{"formula": "crystalline BAs (F-43m) containing 6.25 Be_B impurities per hundred B sites (2.3×10²¹ cm⁻³)", "case": "ordered array of charge-neutral dopants, undoped r2SCAN cell parameters, dopant point group -43m", "xc": "r2SCAN meta-GGA", "remark": "not checked against measurements", "⟨d_NN⟩ around Be [Å]": 2.138, "displacement of the Be atom from its ideal lattice site [Å]": 0.00, "mean radius R_1 of the replaced atom's first coordination shell in the dopant-free host [Å]": 2.072}